Calculated properties

Q: What does r2SCAN+rVV10 give for AlCl3 adsorbed on bare IrO2(110) (coverage 0.83 per nm², intact) (remark: partly dissociated, with a bond stretched by over 18%; the thin slab distorts)?
A: The net Bader charge on the adsorbate is 0.61 e and the work function change on adsorption is 0.55 eV.

Task: estimate the r2SCAN result for an O atom (bonded to 3 In and 1 Zn; 3.27 Å from the defect) at interstitial H (charge -1; as a hydroxyl; nearest metals In at 2.6 Å, Zn at 2.6 Å, In at 2.6 Å, Zn at 2.7 Å and In at 2.9 Å) in a-InZnO (In:Zn = 1:1) (remark: not checked against measurements; a learned potential made the glass; it may ionize in a larger cell; metals trap two of the electrons, and in HSE06 such forms are almost never as stable as charge +1; without the cell's charged background, about 0.2 eV higher per unit of positive charge; with the core hole its sign may differ).
Answer: initial-state O 1s binding-energy shift (relative to its element's mean in the defect-free film) 0.24 eV and initial-state O 1s binding-energy shift (relative to the same atom without the defect) 0.11 eV

Task: estimate the rev-vdW-DF2 result for CH2C* + O* -> CHC* + OH* on Ru (0001).
Answer: C-H distance in the transition state (breaking bond) 1.54 Å, H-O distance in the transition state (forming bond) 1.14 Å, magnitude of the transition state's imaginary frequency (rigid slab) 1214 cm-1, net Bader charge on the adsorbate in the transition state -1.18 e and zero-point correction to the forward barrier -0.17 eV

Task: estimate the RPBE//r2SCAN+rVV10 result for the reaction O-AlMe(OiPr)* + O → O-Al(OiPr)(CH2)* + OH (hydrogen abstraction by a radical; following O-H* + AlMe2(OiPr) → O-AlMe(OiPr)* + CH4; the grafted Al is bonded to one O and one OH of the surface) on α-cristobalite SiO2(101) with single silanols (one OH per surface Si) at 4.9 per nm² (periodic surface cell, 1.63 nm²) (remark: not checked against measurements; a lower path may exist).
Answer: activation barrier (from the adsorbed state) 0.05 eV, transition-state energy (relative to the separated reactants) -0.04 eV, reverse barrier (from the adsorbed products) 0.23 eV and overall barrier (largest rise from any state to a later one, desorption included) 0.06 eV